Q: What does r2SCAN+rVV10 give for Ga3PAs2 [Imm2]?
A: The E_form is -0.5 eV atom⁻¹.

Q: What does PET-OMat-S (machine-learned potential) give for ordered Sc0.5In0.5N [R-3m] (+3% biaxial (11-20) strain at constant perpendicular cell length)?
A: The lowest Γ-point phonon frequency excluding acoustic modes (imaginary reported as negative) is 94.18 cm⁻¹.

Q: What does DFT-PBEsol give for a sheet of GeBiSbTe4 (remark: without LO-TO splitting)?
A: The ω_max(Γ) is 173 cm⁻¹.

Q: What does r2SCAN+rVV10 give for a sheet of TaWS3Se (+2% in-plane uniaxial strain perpendicular to the shortest lattice vector) (remark: doubtful)?
A: The work function is 5.8 eV.

Q: What does PBE+D3(BJ) give for InSbI6 [R3]?
A: The E_form is -0.7 eV atom⁻¹.

Task: estimate the PBE+D3(BJ) result for WMo3S4Se4 [Pm] (biaxial ε_∥ = -2%, (001) plane).
Answer: d_max from Se to its first coordination shell 2.523 Å and strain component in the direction normal to (001) 0.785 %

Q: What does PBEsol+D3 give for LiNO2 [Imm2]?
A: The atomic volume is 10 Å3/atom.

Q: What does LAK give for PbSiGe2 [R3m]?
A: The D(E) averaged from about 0.2 eV below to about 0.2 eV above E_F is 0.106 states/eV per atom.